Computed values

We ran r2SCAN+rVV10 on the band of the antisymmetric deformation of CH3 bonded to N (2 modes per cell) at the reacting site after the step O-HfCl3* + MeNH2 → O-HfCl2(NHMe)* + HCl (earlier: HfCl4 binds at O-H and loses Cl as HCl) on (101)-oriented alpha-cristobalite SiO2 with 4.9 Q3 Si-OH surface sites per nm² (simulation cell of 1.6 nm²) (remark: not checked against measurements; the product may have lower forms) and found that its infrared band strength per cell for out-of-plane polarisation is 6.9 km/mol.